When Zr substituting for Ti (ZrTi) (next to 8 Ir) in orthorhombic Ti5MnIr6 (Immm) (1 in 10) is calculated with DFT (PBEsol), the length of lattice vector a is 4.106 Å, the cell parameter along the b axis is 6.988 Å, the cell parameter along the c axis is 12.20 Å, the ⟨d⟩ from the doped site to its 8 NNs is 2.664 Å and the relative change in volume per atom is 2.017 %.
When Cl substituting for S (ClS) in monoclinic Cu2Al2STe3 (C2) (1 in 4) is calculated with HLE16, the largest local magnetic moment (spin contribution) is 0.159 Bohr magnetons.
When the (0001) surface of PdNi2Sn4 (R-3m) (8.9 Å film) is calculated with AM05, the E_vac − EF is 3.79 eV.
We ran PET-OMat-S (machine-learned potential) on Cu substituting for Ni in Ba3CaNi (R-3m) (1 in 7) and found that its substitution energy is -0.04 eV.
We ran DFT-LDA on neutral interstitial H (H_i) in monoclinic TaMoS2Te2 (Pm) (24-atom cell) (remark: doubtful: the average over energy may be far from the value at the Fermi level itself, and can even change the other way) and found that its density of states within about 0.4 eV of the Fermi energy is 0.496 states/eV per atom.
We ran DFT (r2SCAN) on the (101) surface of Lu2Au2Sn (P42/mnm) (10.5 Å film) and found that its nearest-neighbor distance averaged over all atoms is 2.852 Å, its distance between the top and bottom atomic planes of the slab is 9.189 Å and its shortest interatomic contact is 2.793 Å.
We ran PET-OMat-S (machine-learned potential) on a neutral vacant Bi site (VBi) (5-fold site) in a sheet of Bi2Te3 (30-atom cell, Bi-rich) and found that its defect formation enthalpy ΔHf is 1.48 eV.
We ran DFT (r2SCAN) on monoclinic PtCo3Ge4 (Pm) and found that its cell volume per atom is 13.7 Å3/atom.